crystal & space group & method & result \\
\hline
Li$_{3}$Sr$_{2}$YbBiSb$_{2}$ & #38 & r²SCAN+rVV10 & DOS-weighted average of E − E$_{VBM}$ over occupied Bi 6p states -2.61 eV; Sb 5s electron count per atom (filled states) 1.6; DOS-weighted average of E − E$_{VBM}$ over occupied Sb 5s states -9.50 eV; Sb 5p electron count per atom (filled states) 4.6; DOS-weighted average of E − E$_{VBM}$ over occupied Sb 5p states -2.59 eV \\
Ce$_{2}$H$_{2}$ICl$_{3}$ & #156 & r²SCAN+rVV10 & DOS-weighted average of E − E$_{VBM}$ over occupied I 5p states -2.92 eV; Cl 3p electron count per atom (filled states) 5.3; DOS-weighted average of E − E$_{VBM}$ over occupied Cl 3p states -4.58 eV \\
CsNpSeS & #164 & r²SCAN+rVV10 & DOS-weighted average of E − E$_{VBM}$ over occupied Se 4p states -3.16 eV; S 3p electron count per atom (filled states) 4.8; DOS-weighted average of E − E$_{VBM}$ over occupied S 3p states -3.42 eV \\
Cs5GeAs3 & Pnma & r²SCAN+rVV10 & DOS-weighted average of E − E$_{VBM}$ over occupied As 4s states -9.39 eV; As 4p electron count per atom (filled states) 4.3; DOS-weighted average of E − E$_{VBM}$ over occupied As 4p states -1.14 eV \\
monoclinic Rb2NaBiBr6 & No. 14 & r²SCAN+rVV10 & DOS-weighted average of E − E$_{VBM}$ over occupied Br 4p states -1.13 eV \\
orthorhombic C2H6AlCl3Te & Pbcm, No. 57 & r²SCAN+rVV10 & DOS-weighted average of E − E$_{VBM}$ over occupied Te 5s states -9.96 eV; Te 5p electron count per atom (filled states) 3.6; DOS-weighted average of E − E$_{VBM}$ over occupied Te 5p states -1.85 eV; Cl 3p electron count per atom (filled states) 5.5; DOS-weighted average of E − E$_{VBM}$ over occupied Cl 3p states -2.07 eV \\
In$_{6}$I$_{5}$Cl & #12 & r²SCAN+rVV10 & DOS-weighted average of E − E$_{VBM}$ over occupied Cl 3p states -3.80 eV \\
BaYAuS3 & Cmcm & r2SCAN & DOS-weighted average of E − E$_{VBM}$ over occupied S 3p states -2.58 eV \\